Calculated properties

KTl4Te3 (I4/mcm, #140) by r2SCAN+rVV10 => formation energy from the elements -0.47 eV atom⁻¹
Li2CoInO4 (P4122, #91) by r2SCAN+U => formation energy from the elements -1.80 eV atom⁻¹